Computed values

r²SCAN+rVV10 gives BaAgSb (P4/nmm) an enthalpy of formation of -0.8 eV per atom.